Calculated properties

CsDyZnSe3 (Cmcm) by GW (G₀W₀@r²SCAN) (remark: 4f levels left out) -> calculated least direct gap 3.81 eV, quasiparticle weight at valence top 0.79, quasiparticle weight at conduction bottom 0.81
CaH4As2O8 (P-1) by HSE06 -> calculated least direct gap 6.15 eV, calculated band gap with spin-orbit coupling 6.09 eV
K5AuAs2 (P63/mmc) by HSE06 -> calculated least direct gap 1.10 eV, calculated band gap with spin-orbit coupling 1.00 eV, calculated least direct gap with spin-orbit coupling 1.00 eV
K3Ga2(PO4)3 (Pna21) by HSE06 -> calculated least direct gap 5.77 eV, calculated band gap with spin-orbit coupling 5.77 eV
Na2HoTmS4 (P2/m) by HSE06 (remark: 4f levels left out) -> calculated least direct gap 3.24 eV
BaMn3Ti18O38 (P-1) by HSE06 -> calculated least direct gap 1.06 eV
Rb2MgI2Cl2 (I4/mmm) by HSE06 -> calculated least direct gap 4.65 eV, calculated band gap with spin-orbit coupling 4.31 eV, calculated least direct gap with spin-orbit coupling 4.31 eV
Cs2KCd2Cl7 (I4/mmm) by HSE06 -> calculated least direct gap 4.50 eV, calculated band gap with spin-orbit coupling 3.88 eV